{"compound": "Ga6AlSb7", "space_group": "Imm2", "method": "MACE-MPA-0 (machine-learned potential)", "remark": "without LO-TO splitting", "top optical phonon [cm-1]": 284}
{"compound": "AlCl2", "space_group": "Pnna", "system": "at the lattice parameters of GaCl2", "method": "PET-OMat-S (machine-learned potential)", "remark": "without LO-TO splitting", "top optical phonon [cm-1]": 498}
{"compound": "Sr2TiGeO6", "space_group": "Fm-3m", "method": "MACE-MPA-0 (machine-learned potential)", "remark": "without LO-TO splitting", "top optical phonon [cm-1]": 765}
{"compound": "SnSi4C5", "space_group": "P3m1", "system": "+1.6% biaxial strain in the (0001) plane", "method": "LDA", "remark": "without LO-TO splitting", "top optical phonon [cm-1]": 917}